{"compound": "substitution of H3SiO4⁻ for H2O in aqueous [Y(H2O)8]³⁺ to form [Y(H3SiO4)(H2O)7]²⁺", "system": "ligand, in any protonation state: silicate", "method": "ωB97M-V/SMD//B3LYP-D4 with 12 explicit outer waters", "remark": "this method missed its lab check; the method's mean absolute error on like measurements is 1.8 log units", "log stability constant (log₁₀ K) at 25 °C": 3.0, "standard Gibbs free energy change for the reaction at 25 °C [kJ mol⁻¹]": -17.0}
{"compound": "gas-phase reaction MoH2Cp2 + Si(OH)(OSiH3)3 → MoH(OSi(OSiH3)3)Cp2 + H2", "system": "second reactant: a molecular model of a lone silanol; surface modeled: silica", "method": "transition-state theory with Eckart tunneling on r2SCAN-D4//ωB97X-D3(BJ)", "remark": "not checked against measurements", "decadic logarithm of the reaction rate constant in cm³ per molecule per second at 100 °C in the high-pressure limit": -36.2, "decadic logarithm of the reaction rate constant in cm³ per molecule per second at 200 °C in the high-pressure limit": -32.0, "decadic logarithm of the reaction rate constant in cm³ per molecule per second at 300 °C in the high-pressure limit": -29.2, "decadic logarithm of the reaction rate constant in cm³ per molecule per second at 400 °C in the high-pressure limit": -27.2}
{"compound": "surface reaction CCHC(C)O_ads → CCC(C)O_ads + H_ads on single-crystal Mo(321)", "method": "optB88-vdW//rev-vdW-DF2", "remark": "the same calculation in rev-vdW-DF2 missed its lab check", "activation energy from the adsorbed reactant [eV]": 0.93}
{"compound": "isolated Ar⁰–Zr⁰ atom pair", "system": "lowest-energy electronic state found", "method": "scalar-relativistic r2SCAN", "energy difference ΔE between the second-lowest and lowest electronic configurations found at a separation of 2.2 Å [eV]": 0.13, "energy difference ΔE between the second-lowest and lowest electronic configurations found at a separation of 2.4 Å [eV]": 0.25, "energy difference ΔE between the second-lowest and lowest electronic configurations found at a separation of 2.6 Å [eV]": 0.23, "energy difference ΔE between the second-lowest and lowest electronic configurations found at a separation of 2.8 Å [eV]": 0.19, "energy difference ΔE between the second-lowest and lowest electronic configurations found at a separation of 3 Å [eV]": 0.15}
{"compound": "hydroxylated m-ZrO2(-111), bridging OH coverage 4.5 nm⁻²", "system": "reaction [C4H10O3P]H* + Hf(NMe2)4 → [C4H10O3P]Hf(NMe2)3* + HNMe2 (Hf(NMe2)4 = tetrakis(dimethylamido)hafnium) at a full inhibitor layer of butylphosphonic acid (bound by BuPO3H2 + OH* → PC4H10O3* + H2O; 4.5 per nm²), less one molecule per cell,, A = 1.33 nm², P = 10 Pa", "method": "transition-state theory on optB88-vdW//r2SCAN+rVV10", "remark": "not checked against measurements; a chelated product may be lower; from a constrained structure, not a true saddle; the reference layer relaxed to a lower form; the top may be a constrained point on the way into the layer; with estimated vibrations", "base-10 logarithm of the per-site net rate in s⁻¹ at 150 °C, assuming no competing reactions": 3.4, "base-10 logarithm of the per-site net rate in s⁻¹ at 250 °C, assuming no competing reactions": 1.3, "base-10 logarithm of the per-site net rate in s⁻¹ at 350 °C, assuming no competing reactions": -0.2}
{"compound": "a-InGaZnO4 at a low density of 4.75 g/cm³", "system": "O atom (bonded to 1 In, 1 Ga and 2 Zn at 1.88 to 2.42 Å), quenched sample no. 2, free of defects", "method": "r2SCAN with semicore states", "remark": "such values missed their lab check; a learned potential made the glass", "¹⁷O quadrupole coupling constant (C_Q) [MHz]": 2.64}
{"compound": "Y/Ta co-doped orthorhombic Pbcn Hf0.5Zr0.5O2 with 6.25% Y and 6.25% Ta on the cation sites", "system": "zero external stress, random alloy modelled by one Hf14Zr14Y2Ta2O64 SQS", "method": "PBEsol", "remark": "not checked against measurements", "smallest pseudocubic lattice constant [Å]": 4.955, "intermediate-length cell edge in the pseudocubic setting [Å]": 5.205, "largest pseudocubic lattice parameter [Å]": 5.703}
{"compound": "wurtzite Al0.75Sc0.25N with 16.7% Ga on the cation sublattice", "system": "(0001) thin film under -3% biaxial strain, one quasirandom Al28Sc12Ga8N48 supercell, monodomain state", "method": "PBEsol", "remark": "the same calculation in r2SCAN+rVV10 missed its lab check", "piezoelectric strain coefficient d33,f of a clamped thin film, normal to the film plane [pm/V]": 3.84}